DFT results

L21 Co<sub>2</sub>FeAl, Cd<sub>Al</sub> center, on 1 of 8 sublattice sites | r2SCAN+rVV10 | energy of substitution: 2.9 eV
La3ZnAlS7 in P63, Lu substituting for La, 1 in 12 | r²SCAN | energy of substitution: 1.1 eV
γ2-Mn<sub>5</sub>Al<sub>8</sub> in R3m, Hg<sub>Al</sub> center (next to 8 Al and 3 Mn), on 1 of 16 sublattice sites | HSE (remark: doubtful) | energy of substitution: 0.4 eV
tetragonal Mg<sub>4</sub>Ag<sub>3</sub>In in P4/mmm, Tl<sub>In</sub> center, on 1 of 4 sublattice sites | LDA (remark: doubtful: it includes the strain energy of another functional's geometry) | energy of substitution: 0.1 eV
tetragonal ZrNi<sub>2</sub>Si<sub>2</sub> in I4/mmm, Sn<sub>Ni</sub> center, on 1 of 10 sublattice sites | r²SCAN | energy of substitution: 3.3 eV
TiMoMn4 in F-43m, Cu substituting for Mn, 1 in 16 | r²SCAN | energy of substitution: 0.2 eV
MgLa2Si2 in P4/mbm, Ca substituting for La, 1 in 12 | LDA (remark: doubtful: it includes the strain energy of another functional's geometry) | energy of substitution: 0.5 eV
tetragonal tungstia in P4/ncc, Te<sub>W</sub> center, on 1 of 8 sublattice sites | GGA-PBEsol (remark: doubtful) | energy of substitution: 5.9 eV
tetragonal WPt<sub>12</sub>Al<sub>3</sub> in P4/mmm, Hg<sub>Al</sub> center (site 1 of 2), on 1 of 6 sublattice sites | r²SCAN | energy of substitution: 3.2 eV
hexagonal La<sub>4</sub>NS<sub>3</sub>Cl<sub>3</sub> in P6<sub>3</sub>mc, Ge<sub>N</sub> center, on 1 of 4 sublattice sites | GGA-PBEsol | energy of substitution: 6.3 eV
rhombohedral RuIrNi<sub>2</sub>Al<sub>4</sub> in R-3m, Pt<sub>Ir</sub> center, on 1 of 4 sublattice sites | PET-MAD-S 1.6 (machine-learned potential) | energy of substitution: -0.1 eV
triclinic WSe<sub>6</sub>ICl<sub>6</sub> in P-1, P<sub>Se</sub> center (site 3 of 3), on 1 of 12 sublattice sites | LDA (remark: doubtful: it includes the strain energy of another functional's geometry) | energy of substitution: 0.5 eV
chalcopyrite magnesium germanium diphosphide, Ni<sub>Ge</sub> center, on 1 of 8 sublattice sites | LDA (remark: doubtful: it includes the strain energy of another functional's geometry) | energy of substitution: 1.6 eV
lonsdaleite elemental silicon, Cu<sub>Si</sub> center, on 1 of 72 sublattice sites | vdW-DF-C09 (remark: doubtful: it includes the strain energy of another functional's geometry) | energy of substitution: 1.8 eV
AgAl7 in Fm-3m, Li substituting for Ag, 1 in 4 | r2SCAN+SOC | energy of substitution: -0.4 eV
monoclinic In<sub>7</sub>GaAs<sub>5</sub>Sb<sub>3</sub> in Pm, Ge<sub>As</sub> center (site 4 of 5), on 1 of 10 sublattice sites | LDA (remark: doubtful: it includes the strain energy of another functional's geometry) | energy of substitution: 0.9 eV
monoclinic beryllium diphosphide (BeP<sub>2</sub>) in C2/c, Br<sub>P</sub> center (site 2 of 5), on 1 of 32 sublattice sites | GGA-PBEsol | energy of substitution: 1.6 eV
ferroelectric lithium metaniobate, Au<sub>Li</sub> center, on 1 of 8 sublattice sites | rVV10 (remark: doubtful: it includes the strain energy of another functional's geometry) | energy of substitution: 5.6 eV
monoclinic Ba<sub>2</sub>SrSn<sub>2</sub>Sb<sub>4</sub> in C2/m, Ge<sub>Sb</sub> center (7-fold site), on 1 of 16 sublattice sites | r²SCAN | energy of substitution: 0.3 eV
hexagonal scandium monotelluride (ScTe) in P6<sub>3</sub>/mmc, Bi<sub>Sc</sub> center, on 1 of 16 sublattice sites | OFR2 (remark: doubtful: it includes the strain energy of another functional's geometry) | energy of substitution: 3.6 eV
tetragonal Sc<sub>4</sub>Ir<sub>3</sub>Ni in I4/mmm, Ru<sub>Ir</sub> center (site 1 of 2), on 1 of 12 sublattice sites | PET-OMat-S (machine-learned potential) | energy of substitution: 0.9 eV
trigonal HfNbSn<sub>2</sub>S<sub>8</sub> in P3m1, Sb<sub>Sn</sub> center (site 2 of 2), on 1 of 6 sublattice sites | PET-OMat-S (machine-learned potential) (remark: doubtful: it includes the strain energy of another functional's geometry) | energy of substitution: 1.1 eV
orthorhombic Pd<sub>14</sub>ZnAs in Amm2, Rh<sub>Pd</sub> center (site 1 of 7), on 1 of 28 sublattice sites | HSE (remark: doubtful: it includes the strain energy of another functional's geometry) | energy of substitution: 0.7 eV
tetragonal Ti<sub>4</sub>CoSn in P4/mcc, Cd<sub>Sn</sub> center, on 1 of 4 sublattice sites | HSE | energy of substitution: 0.9 eV